DFT results

[PET-OMat-S (machine-learned potential)] Mn4SiGe3 [R3, No. 146], +3% isotropic strain within the (11-20) plane: energy difference ΔE with respect to the unstrained lattice = 19.02 meV atom⁻¹, average in-plane stress (σxx + σyy)/2 (tensile > 0) = 7.263 GPa